DFT results

We ran ωB97M-V//r²SCAN+rVV10 on a neutral As atom on P's site in clean InP(001)-(2×4) with surface heterodimers (cell cross-section 2.77 nm² parallel to the surface) (remark: r2SCAN+rVV10 missed its lab check) and found that its segregation energy from the seventh atomic layer to the top atomic layer (negative if favourable) is -0.25 eV, its segregation energy from the seventh atomic layer to the third atomic layer (negative if favourable) is -0.11 eV and its segregation energy from the seventh atomic layer to the fifth atomic layer (negative if favourable) is -0.04 eV. When a neutral Sb atom on As's site in clean GaAs(001) with the β2(2×4) reconstruction (cell cross-section 2.55 nm² parallel to the surface) is calculated with ωB97M-V//r²SCAN+rVV10 (remark: r2SCAN+rVV10 missed its lab check), the segregation energy from the seventh atomic layer to the top atomic layer (negative if favourable) is -0.46 eV, the segregation energy from the seventh atomic layer to the third atomic layer (a fourfold site) (negative if favourable) is -0.33 eV, the segregation energy from the seventh atomic layer to the third atomic layer (a threefold site next to one anion) (negative if favourable) is -0.54 eV and the segregation energy from the seventh atomic layer to the fifth atomic layer (negative if favourable) is -0.15 eV.